First-principles data

OsF3⁻ formation by electron attachment to gas-phase OsF4 with loss of a neutral fluorine atom was studied in r2SCAN-D4//ωB97X-D3(BJ) (remark: not checked against measurements; a ground state's spin is unsure), where its thermochemical threshold energy at 0 K equals 2.04 eV.
the gas-phase dissociative electron attachment e⁻ + InOF → InO⁻ + F was studied in ωB97M-V//ωB97X-D3(BJ) (remark: not checked against measurements), where its thermochemical threshold energy at 0 K equals 1.78 eV.
Within PBE0-D3(BJ)//ωB97X-D3(BJ), the gas-phase dissociative ionization e⁻ + SeMe(CF3) → Se(CF3) + CH3⁺ + 2 e⁻ (remark: not checked against measurements) is found to have a thermochemical threshold energy at 0 K of 12.78 eV.
ion-pair production in the gas phase (e + CFCl2 → CCl2⁺ + F⁻ + e) was studied in PBE0-D3(BJ)//ωB97X-D3(BJ) (remark: not checked against measurements), where its thermochemical threshold energy at 0 K equals 10.09 eV.